We ran r2SCAN on the (100) face of tilasite (CaMgAsO4F) (O termination above O and CaMgAsF) and found that its O surface-atom displacement along the outward normal, referenced to the slab center is -0.07 Å.

We ran HSE06 on In on W's site in 2H-WSe2 (P63/mmc) (remark: further charges may be stable) and found that its zero-phonon line for electron capture in charge state 0 is 0.87 eV, its E_rel (e⁻ capture at q = 0) is 0.10 eV, its avg. phonon energy (e⁻ capture at q = 0) is 18 meV, its lower bound on the Huang–Rhys factor S for electron capture in charge state 0 is 5.4, its classical barrier for nonradiative electron capture in the 0 charge state is 1.55 eV and its PL peak position for radiative electron capture by the 0 charge state is 0.77 eV.

When a Bi vacancy defect (Vac_Bi) in RhBiSe (P213, no. 198) (in the growth that favours it most) is calculated with r2SCAN with HSE06 band edges, the formation energy for E_F in the middle of the band gap is 2.50 eV.

We ran HSE06 on a pair made of an Al-for-Zn substitution and a H interstitial (Al_Zn–H_i) in ZnO and found that its association energy for Al_Zn^{+1} + H_i^{+1} -> (Al_Zn–H_i)^{+2} (positive = bound) is -0.53 eV.

When C on N's site in Ca(N3)2 (Fddd) (site 16g at 0.12 0.12 0.5, in equilibrium with the phases into which the crystal would decompose) is calculated with r2SCAN with HSE06 band edges (remark: further charges may be stable), the formation energy for E_F in the middle of the band gap is 1.89 eV.

We ran r2SCAN+rVV10 on the (100) surface of CuAu-ordered Ga2SbAs (P-4m2) (ending in GaAs over GaSb, from the bulk band edges) and found that its EA is 4.44 eV.

When a ZnLiN(311) slab (F-43m, no. 216) (a half-occupied layer of Li termination above Zn, from the bulk band edges) is calculated with r2SCAN, the EA is 2.60 eV.

We ran r2SCAN on a small electron polaron in LiC2O2 (C2/m, no. 12) and found that its trapping energy is 0.49 eV, its level position below the CBM is 1.32 eV, its strain energy of the distorted lattice is 0.83 eV and its hopping activation energy E_a is 0.05 eV.

When a Se vacancy defect (Vac_Se) in LaSeF (P63/mmc, no. 194) is calculated with DD-RSH-CAM (remark: further charges may be stable), the (+2/+1) charge transition level above the VBM is 2.75 eV and the (+2/+1) charge transition level below the CBM is 0.31 eV.

We ran r2SCAN with HSE06 band edges on a Cu-for-Zn substitution (Cu_Zn) in ZnSe (remark: further charges may be stable) and found that its FWHM at 300 K of the luminescence from electron capture by a centre of charge 0 is 0.26 eV.

When a random solid solution of Mo0.5W0.5O3 (P21/c, no. 14) is calculated with HSE06, the computed E_gap with SO coupling is 2.76 eV and the computed band gap bowing parameter is 0.30 eV.

We ran r2SCAN on the (001) surface of DyCoGa5 (P4/mmm) (ending in 2 Ga over Co) and found that its E_vac − E_F is 4.20 eV.

When a Ba antisite on the Y site (Ba_Y) in AlYBa2Se5 (P-1, no. 2) is calculated with r2SCAN+rVV10 with HSE06 band edges, the unpaired-spin count for q = +1 is 0.00, the unpaired-spin count for q = 0 is 1 and the unpaired-spin count for q = -1 is 0.00.

When the (101) surface of TmPd2Si2 (I4/mmm) (ending in half a plane of Tm over Pd) is calculated with r2SCAN, the Tm surface-atom displacement along the outward normal, referenced to the slab center is -0.41 Å.

We ran r2SCAN with HSE06 band edges on Er incorporated on the Te sublattice in SnTe3O8 (Ia-3) (remark: further charges may be stable) and found that its FWHM at 300 K of the luminescence from electron capture by a centre of charge 0 is 0.70 eV.

When the (100) surface of ZnPt(CN)4 (P42/mcm) (ending in half a plane of Zn over 2 N, from the bulk band edges) is calculated with r2SCAN, the EA is 3.44 eV.